First-principles data

LAK on r2SCAN geometries run on non-crystalline InGaZnO4, Ga atom (bonded to 4 O; 3.75 Å from the defect) at interstitial H (charge +1; as a hydroxyl; nearest metals Zn at 2.4 Å, In at 2.7 Å, In at 2.9 Å, Zn at 2.9 Å and In at 2.9 Å) (remark: such values missed their lab check; a learned potential made the glass; includes a lasting rearrangement of the glass; the sign means little, as η is near 1) finished: quadrupole coupling C_Q of ⁷¹Ga = 11.7 MHz
LAK on r2SCAN geometries run on non-crystalline Ga2O3, Ga atom (bonded to 4 O; 2.68 Å from the defect) at interstitial H (charge +1; as a hydroxyl; nearest metals Ga at 2.4 Å, Ga at 2.4 Å, Ga at 2.7 Å, Ga at 2.7 Å and Ga at 2.7 Å) (remark: such values missed their lab check; a learned potential made the glass) finished: quadrupole coupling C_Q of ⁷¹Ga = -11.9 MHz